| compound | symmetry | system | functional | cubic forces at classical thermal displacements percent of harmonic | four phonon percent of heat carrying phonons scattering | tunnelling percent of conductivity |
|---|---|---|---|---|---|---|
| In3AlSb4 | I-42m | at 600 K | r²SCAN+rVV10 | 26 | 30 | 2 |
| Gd7CoI12 | P1 | at 600 K | r²SCAN+rVV10 | 29 | 12 | 30 |
| lanthanum fluoroselenide | No. 187 | 300 K | r2SCAN | 15 | 11 | 1 |
| discandium trisulfide | No. 148 | 600 K | r2SCAN | 25 | 8 | 13 |
| Ni$_{2}$VO$_{3}$(PO$_{4}$) | No. 8 | 600 K | r²SCAN+U | 19 | 19 | 30 |
| La$_{6}$MnSn$_{2}$S$_{14}$ | No. 143 | 600 K | r2SCAN | 25 | 11 | 34 |
| gadolinium oxyselenide | No. 164 | 300 K | r2SCAN | 15 | 5 | 1 |
| manganese hexafluorozirconate | No. 148 | 300 K | r²SCAN+U | 21 | 35 | 32 |